Calculated properties

PBE predicts that Fe2Pt3Ni3 (Pmmm) (remark: doubtful: it includes the strain energy of another functional's geometry) has a formation energy of -0.15 eV per atom.
GFN1-xTB (tight binding) gives HfTi3O8 (P-4m2) (+1% biaxial strain in the (100) plane) a calculated band gap of 1.52 eV.
r2SCAN predicts that an isolated sheet of Bi3SbTe6 (+0.8% biaxial strain in its plane) has a mean distance to the nearest neighbour of 3.069 Å, a height between the outermost atoms of 7.460 Å, a shortest distance from Bi to its first shell of neighbours of 3.042 Å and a longest distance from Bi to its first shell of neighbours of 3.309 Å.
PBEsol gives MgNiO2 (R-3m) (+2.4% biaxial strain in the (0001) plane) (remark: doubtful) a hole mass (harmonic mean over directions) of 3.784 m_e.
PBE predicts that Mn4Ir7Ge6 (Im-3m) has a net magnetic moment of 0.00 μB per atom.
r2SCAN predicts that I2O5 (P2_1/c, #14) (+3% biaxial strain in the (010) plane) has an energy relative to the unstrained cell of 4.130 meV/atom and a mean in-plane stress, positive in tension of 1.314 GPa.
LDA predicts that Ba2SnTiO6 (Fm-3m) (-1% biaxial strain in the (001) plane) has a calculated smallest direct gap of 2.765 eV.
HSE06 predicts that SnHgS2 (P-4m2) (remark: doubtful: the step to a band edge, which was taken from another method's bands, may not hold here) has a calculated band gap of 0.59 eV.